DFT results

| Crystal | Space group | Theory | E<sub>f</sub> [eV/atom] |
|---|---|---|---|
| Cd<sub>3</sub>B<sub>2</sub>Pb<sub>3</sub>C<sub>2</sub> | P-6m2, no. 187 | AM05 | 1.19 |
| W<sub>4</sub>S<sub>5</sub>Se<sub>3</sub> | Cm, no. 8 | PBE+D3(BJ) | -0.80 |